Computed values

Q: What does RPBE give for a regular Hf-O bond near the o-Hf0.5Zr0.5O2(100)/a-SiO2 interface (0.2 Å into the orthorhombic Hf0.5Zr0.5O2 from interface 1, total charge 0, reaction: among the atoms of Hf-O + HF, a step that breaks Zr-O, Hf-O, Hf-O, Hf-O, Si-O and F-H and forms Zr-O, Hf-O, Hf-O, Si-F and O-H) (remark: one path at one site in one model; a more direct path may be much lower; an end point may not be fully relaxed; not checked against measurements)?
A: The Ea (forward) is 1.36 eV.

Q: What does DFT-HSE06 give for a Si dangling bond (backed by three O) near the interface of SiO2 on Si(001) under 1.5% biaxial compression (3.6 Å into the amorphous SiO2 from interface 2, total charge 0, reaction: Si• + H2 → Si-H + H) (remark: one path at one site in one model; an end point may not be fully relaxed; this method missed its lab check)?
A: The Ea (forward) is 0.46 eV, the reverse energy barrier is 0.17 eV and the EFS − EIS is 0.30 eV.

Task: estimate the HISS result for near-interfacial V_O in an amorphous Al2O3/SiO2 bilayer, both layers amorphous (0.9 Å into the amorphous SiO2 from interface 1, total charge +1, reaction: Si-H-Si → Si-Si + H on a nearby anion) (remark: one path at one site in one model; not checked against measurements).
Answer: Ea (forward) 1.40 eV, reverse energy barrier 1.35 eV and EFS − EIS 0.05 eV

Q: What does r2SCAN+rVV10 give for a normal Si-Si bond close to the SiO2/Si0.5Ge0.5(001) interface, with the Si0.5Ge0.5 relaxed (0.7 Å into the Si0.5Ge0.5 from interface 2, total charge 0, reaction: Si-Si + H2O → Si-OH + H-Si) (remark: one path at one site in one model; not checked against measurements)?
A: The Ea (forward) is 1.74 eV, the reverse energy barrier is 1.54 eV and the EFS − EIS is 0.21 eV.

Q: What does HISS give for a regular O atom near the interface of SiO2 on the polar faces of 4H-SiC (2.5 Å into the amorphous SiO2 from interface 2, the C face, (000-1), of 4H-SiC against SiO2, total charge +1, reaction: H in a bond of the channel → H on the interface's O) (remark: one path at one site in one model; the bonds that change differ from those named; may include a change elsewhere in the stack; not checked against measurements)?
A: The Ea (forward) is 1.96 eV, the reverse energy barrier is 2.04 eV and the EFS − EIS is -0.08 eV.

Task: estimate the DFT-HSE06 result for an N vacancy near the interface of pseudomorphic Al0.25Ga0.75N on GaN(0001) (6.2 Å into the GaN from interface 2, the N face, (000-1), of GaN against Al0.25Ga0.75N, total charge +1, reaction: the N vacancy + H2 → 2 H on its cations) (remark: one path at one site in one model; not checked against measurements).
Answer: Ea (forward) 0.17 eV, reverse energy barrier 1.92 eV and EFS − EIS -1.74 eV

Q: What does RPBE give for a regular Hf-O bond near the o-HfO2(100)/a-SiO2 interface (0.6 Å into the orthorhombic HfO2 from interface 1, total charge 0, reaction: Hf-O + HF → Hf-F + H-O) (remark: one path at one site in one model; not checked against measurements)?
A: The Ea (forward) is 0.58 eV, the reverse energy barrier is 0.27 eV and the EFS − EIS is 0.30 eV.

Q: What does r2SCAN+rVV10 give for an O vacancy near the interface of amorphous Al2O3 on β-Ga2O3(-201) (1.0 Å into the amorphous Al2O3 from interface 2, total charge 0, reaction: the O vacancy + H2 → 2 H on its cations) (remark: one path at one site in one model; not checked against measurements)?
A: The Ea (forward) is 0.91 eV, the reverse energy barrier is 2.76 eV and the EFS − EIS is -1.84 eV.

Task: estimate the r2SCAN+rVV10 result for a Si dangling bond (backed by three N) near the interface of Si3N4 on the polar faces of Al0.25Ga0.75N (1.0 Å into the amorphous Si3N4 from interface 2, the N face, (000-1), of Al0.25Ga0.75N against Si3N4, total charge 0, reaction: Si-H + H2O → Si-OH + H2) (remark: one path at one site in one model; not checked against measurements).
Answer: Ea (forward) 1.72 eV, reverse energy barrier 1.44 eV and EFS − EIS 0.28 eV

Q: What does r2SCAN+rVV10 give for a regular bond between Ga and O near the interface of amorphous SiO2 on β-phase Ga2O3(-201) (0.0 Å into the β-Ga2O3 from interface 1, total charge 0, reaction: Ga-O + NH3 → Ga-NH2 + H-O) (remark: one path at one site in one model; not checked against measurements)?
A: The Ea (forward) is 0.72 eV, the reverse energy barrier is 0.37 eV and the EFS − EIS is 0.35 eV.

Task: estimate the DFT-HSE06 result for a Si dangling bond (backed by three Si, a centre of the Pb family) near the interface of SiO2 on biaxially strained Si0.75Ge0.25(110) (in-plane lattice constant of Si) (0.9 Å into the Si0.75Ge0.25 from interface 1, total charge 0, reaction: Si-H → bare Si + H in a nearby bond) (remark: one path at one site in one model; this method missed its lab check).
Answer: Ea (forward) 2.67 eV, reverse energy barrier 0.82 eV and EFS − EIS 1.85 eV

Q: What does HISS give for a Ga dangling bond back-bonded to three N atoms near the interface of SiO2 on the polar faces of GaN (0.7 Å into the GaN from interface 1, the Ga face, (0001), of GaN against SiO2, total charge 0, reaction: among the atoms of Ga-F + H2O, a step that breaks Ga-F, Ga-O and Ga-O and forms Ga-O, Ga-O and Ga-F) (remark: one path at one site in one model; a more direct path may be much lower; not checked against measurements)?
A: The Ea (forward) is 0.27 eV and the reverse energy barrier is 1.76 eV.